{"compound": "bulk diffusion of Ti in Ir", "method": "r2SCAN", "remark": "this method missed its lab check", "E(substitutional Ti) − E(most stable Ti state there) [eV]": 0.00, "energy of the Ti–vacancy complex on Ir sites above the most stable Ti configuration there [eV]": 1.58}